DFT results

Q: What does r2SCAN give for ordered Ba0.5Ca1.5La (P4/mmm)?
A: The lattice constant a is 4.329 Å, the lattice constant c is 14.25 Å, the ρ_calc is 3.328 g/cc, the average nearest-neighbor distance is 3.806 Å and the mean La–neighbor distance (14 nearest neighbors) is 4.035 Å.

Task: estimate the evGW@r²SCAN result for CsLiMgO2 (C2/m).
Answer: calculated min. direct gap 6.315 eV

Q: What does MACE-MPA-0 (machine-learned potential) give for MnPb4 (Im-3m)?
A: The mean atomic volume is 30.7 Å³/atom.

Q: What does PET-OMat-S (machine-learned potential) give for BaSrAg2S2Se (Cm)?
A: The mean atomic volume is 27.6 Å³/atom.

Task: estimate the PBEsol result for Ba3Be2As4 (C2/m).
Answer: bulk modulus B 44 GPa

Q: What does HSE06 give for Mg2YN (R-3m)?
A: The bulk modulus B is 56 GPa.

Task: estimate the r2SCAN result for Si5C (P3m1) (-0.8% biaxial strain in the (0001) plane).
Answer: out-of-plane strain normal to (0001) 0.332 %

Q: What does AM05 give for ordered SrTe0.25Se0.75 (R-3m) (remark: doubtful: it includes the strain energy of another functional's geometry)?
A: The formation energy per atom is -1.94 eV atom⁻¹.

Q: What does HSE06 give for Mn2Ge (P63/mmc) (+1% biaxial strain in the (0001) plane) (remark: doubtful)?
A: The frequency of the lowest Γ-point optical mode (negative values denote imaginary frequencies) is 62.54 1/cm.

Q: What does rev-vdW-DF2 give for InCl3 (R-3) (at 3 GPa)?
A: The mean atomic volume is 23.4 Å³/atom.

Task: estimate the PET-OMAD-S+D3(BJ) (machine-learned potential) result for ordered CaSe0.8Te0.2 (I4/m).
Answer: Hill shear modulus 33.52 GPa, aggregate Young's modulus Y (VRH) 82.67 GPa, elastic stiffness coefficient c11 115.8 GPa, elastic stiffness coefficient c12 26.00 GPa, elastic stiffness coefficient c13 13.58 GPa and elastic stiffness coefficient c33 126.8 GPa

Q: What does PBEsol give for CsBe4P2As (P4/mmm)?
A: The bulk modulus B is 54 GPa.